Simulation summary

According to r2SCAN, the (0001) face of hexagonal NaHgIn (space group P6̄m2, hexagonal) has an E_vac − E_F of 2.67 eV.

According to r2SCAN, the (011̄8) face of rhombohedral TiNb₂C₂ (space group R3̄m, rhombohedral) has an E_vac − E_F of 3.71 eV.

According to r2SCAN, the (2-1-11) surface of Mg2In7 (space group P-31m) has an E_vac − E_F of 3.78 eV.

According to r2SCAN, the (100) surface of SrPdIn4 (space group Cmcm) has an E_vac − E_F of 3.85 eV.